Calculated properties

| crystal | space group | method | incompressibility [GPa] |
|---|---|---|---|
| La2Mn2Ni15 | R-3m | DFT (r2SCAN) | 148 |
| MgInF3 | Pm-3m | r2SCAN+rVV10 | 82 |
| Zn₃WN₄ (zinc tungsten nitride) | #31 | r2SCAN+rVV10 | 166 |
| PbHg₁₀RuSe₄S₈ | #1 | r2SCAN+rVV10 | 38 |
| Nb-Ir compound NbIr₈ | #139 | DFT (r2SCAN) | 355 |
| half-Heusler YPdSb | F-43m | r2SCAN+rVV10 | 99 |
| Ag₃TaS₄ (silver tantalum sulfide) | #121 | DFT (r2SCAN) | 55 |
| Mn-Co compound MnCo | #123 | DFT (PBEsol) | 231 |